compound	space group	method	remark	result
Sr7Ru2O12	#18	DFT-r2SCAN	-	maximum local magnetic moment 1.57 μB; magnetisation μ_0M 0.00 T; FM stabilisation energy against the most favourable competing order -34 meV per magnetic atom
Ni2V4MoO15	#2	r2SCAN+U+rVV10	the magnetic order is undecided	maximum local magnetic moment 1.67 μB; magnetisation μ_0M 0.00 T; FM stabilisation energy against the most favourable competing order 0.0 meV per magnetic atom
TcSn15Ge8Si7Te	#1	DFT-r2SCAN	-	maximum local magnetic moment 0.57 μB; magnetisation μ_0M 0.00 T; unsigned degree of spin polarisation at E_F 0.00 %; FM stabilisation energy against the most favourable competing order -7 meV per magnetic atom
Cu3O4	#65	r2SCAN+U+rVV10	-	maximum local magnetic moment 0.33 μB; magnetisation μ_0M 0.14 T; unsigned degree of spin polarisation at E_F 100 %; FM stabilisation energy against the most favourable competing order 6 meV per magnetic atom
HfMnB4	Cmmm	DFT-r2SCAN	-	maximum local magnetic moment 1.74 μB; magnetisation μ_0M 0.00 T; unsigned degree of spin polarisation at E_F 0.00 %; FM stabilisation energy against the most favourable competing order -29 meV per magnetic atom
Ni5Mo2TeO14	#146	r2SCAN+U+rVV10	the magnetic order is undecided	maximum local magnetic moment 1.70 μB; magnetisation μ_0M 0.09 T; FM stabilisation energy against the most favourable competing order -16 meV per magnetic atom
Mg4Ru3Pt9	Pm-3m	DFT-r2SCAN	-	maximum local magnetic moment 0.86 μB; magnetisation μ_0M 0.00 T; unsigned degree of spin polarisation at E_F 0.00 %; FM stabilisation energy against the most favourable competing order -11 meV per magnetic atom
Fe3Co4Zn	R-3m	DFT-r2SCAN	-	maximum local magnetic moment 2.98 μB; magnetisation μ_0M 1.88 T; unsigned degree of spin polarisation at E_F 38 %; FM stabilisation energy against the most favourable competing order 65 meV per magnetic atom
Ni5Pt3	#65	DFT-r2SCAN	-	maximum local magnetic moment 0.95 μB; magnetisation μ_0M 0.64 T; unsigned degree of spin polarisation at E_F 71 %; FM stabilisation energy against the most favourable competing order 62 meV per magnetic atom
X1-gadolinium oxyorthosilicate	-	r2SCAN+rVV10	the magnetic order is undecided	maximum local magnetic moment 6.87 μB; magnetisation μ_0M 0.00 T; FM stabilisation energy against the most favourable competing order -2 meV per magnetic atom
Ca4MnSi3	#140	DFT-r2SCAN	-	maximum local magnetic moment 4.26 μB; magnetisation μ_0M 0.00 T; unsigned degree of spin polarisation at E_F 0.00 %; FM stabilisation energy against the most favourable competing order -30 meV per magnetic atom
CuCrO4	Cmcm	r2SCAN+U	-	maximum local magnetic moment 0.72 μB; magnetisation μ_0M 0.00 T; FM stabilisation energy against the most favourable competing order -3 meV per magnetic atom
La16MnIr15O48	#2	DFT-r2SCAN	the magnetic order is undecided	maximum local magnetic moment 3.35 μB; magnetisation μ_0M 0.05 T; FM stabilisation energy against the most favourable competing order 0.0 meV per magnetic atom
BaHfSe2	P63/mmc	r2SCAN+rVV10	the magnetic order is undecided	maximum local magnetic moment 0.13 μB; magnetisation μ_0M 0.04 T; unsigned degree of spin polarisation at E_F 32 %; FM stabilisation energy against the most favourable competing order 3 meV per magnetic atom
Ti2B	Fm-3m	DFT-r2SCAN	the magnetic order is undecided	maximum local magnetic moment 0.35 μB; magnetisation μ_0M 0.00 T; unsigned degree of spin polarisation at E_F 0.00 %; FM stabilisation energy against the most favourable competing order -4 meV per magnetic atom
ZnMn(BO3)2	R-3	r2SCAN+rVV10	-	maximum local magnetic moment 2.52 μB; magnetisation μ_0M 0.00 T; FM stabilisation energy against the most favourable competing order -1 meV per magnetic atom
TlV8Se14S2	#6	DFT-r2SCAN	the magnetic order is undecided	maximum local magnetic moment 1.40 μB; magnetisation μ_0M 0.18 T; unsigned degree of spin polarisation at E_F 59 %; FM stabilisation energy against the most favourable competing order 0.0 meV per magnetic atom
GdY17Ga6O36	#8	DFT-r2SCAN	the magnetic order is undecided	maximum local magnetic moment 6.77 μB
GdHf6TaO16	#1	DFT-r2SCAN	the magnetic order is undecided	maximum local magnetic moment 6.83 μB; magnetisation μ_0M 0.29 T; FM stabilisation energy against the most favourable competing order 0.0 meV per magnetic atom
Ba4Cu3O6(SeO3)	#160	r2SCAN+U	-	maximum local magnetic moment 0.53 μB; magnetisation μ_0M 0.00 T; FM stabilisation energy against the most favourable competing order -140 meV per magnetic atom
Y7Sc4VN12	#8	r2SCANh	-	maximum local magnetic moment 1.53 μB; magnetisation μ_0M 0.00 T; FM stabilisation energy against the most favourable competing order -23 meV per magnetic atom
EuGe15SiTe31	#1	r2SCAN+rVV10	the magnetic order is undecided	maximum local magnetic moment 6.84 μB; magnetisation μ_0M 0.05 T; FM stabilisation energy against the most favourable competing order 0.0 meV per magnetic atom
Al2VO4	Imma	DFT-r2SCAN	-	maximum local magnetic moment 2.07 μB; magnetisation μ_0M 0.00 T; FM stabilisation energy against the most favourable competing order -293 meV per magnetic atom
Ba4Mn3Th(PO4)8	#12	r2SCAN+U	the magnetic order is undecided	maximum local magnetic moment 2.67 μB; magnetisation μ_0M 0.05 T; FM stabilisation energy against the most favourable competing order -3 meV per magnetic atom